Simulation summary

β-Y2Si2O7, under biaxial strain of -0.75% in the (100) plane by r2SCAN meta-GGA -> minimum optical phonon frequency ω_min at the Γ point (imaginary modes negative) 109.5 cm^-1, orientationally averaged electronic relative permittivity εr,∞ 3.065, n∞ (orientational average) 1.751; vs observed: unstrained Y2Si2O7 (phase not stated): refractive index 1.744 (at 589 nm, greatest principal value)
tetragonal Ti4RhAg (P4/mmm) by HSE06 hybrid DFT -> DOS within ~0.2 eV of EF 0.425 states/eV per atom